Crystal & System & Method & Result \\
\hline
C:ZrO₂ (antipolar Pbca, C on 1.56% of anion sites, compensating V_O on 1.56% of O sites) & relaxed lattice, Zr₃₂CO₆₂ simulation cell & r2SCAN+rVV10 & mean qB(Zr) 2.67 e; mean qB(O) -1.35 e; mean qB(C) -1.88 e \\
polar orthorhombic (Pca21) Hf0.5Zr0.5O2 with uncompensated vacancies on 1.56% of the O sites & (111) film at 0% biaxial strain, one quasi-random Hf16Zr16O63 cell & r2SCAN+rVV10 & mean qB(Zr) 2.62 e \\